Compound, Space group, Theory, Density [g/cm³], Energy above competing phases [meV/atom], Cohesive energy [eV/atom]
Hf2ZrO5S, P21/c, r2SCAN+rVV10, 8.46, 32, 7.57